| crystal | space group | theory | remark | result |
|---|---|---|---|---|
| SrWF₅ | C2/c, #15 | DFT-HSE06 | - | electronic permittivity 2.16; refractive index 1.47; birefringence 0.020; reflectance below the gap 0.036; electronic polarisability 8.22 Å³ per formula unit |
| Ba₂Co(PO₄)₂ | P2₁/c, #14 | r2SCAN+U and HSE06 | has imaginary modes | electronic permittivity 2.83; refractive index 1.68; birefringence 0.020; reflectance below the gap 0.065; electronic polarisability 17.3 Å³ per formula unit; highest polar longitudinal frequency 1167 cm-1 |
| Y₃FeO₆ | Cmc2₁, #36 | r2SCAN+U and HSE06 | - | electronic permittivity 3.92; ionic permittivity 9.79; refractive index 1.98; birefringence 0.049; reflectance below the gap 0.108; electronic polarisability 15.7 Å³ per formula unit |
| 2H-CuInO2 | P63/mmc | DFT-HSE06 | - | electronic permittivity 4.35; refractive index 2.09; birefringence 0.173; reflectance below the gap 0.124; electronic polarisability 6.89 Å³ per formula unit |